c-Si, Ta_Si center, charge -1, spin 1, about Td symmetry, nucleus: Si with 4 Si at 2.34 to 2.36 Å, 3.89 Å from the atom with the most spin, mean of 12 alike
functional: PBEsol on HSE06 geometries
net spin on the atom (in its Voronoi cell): 0.019 electrons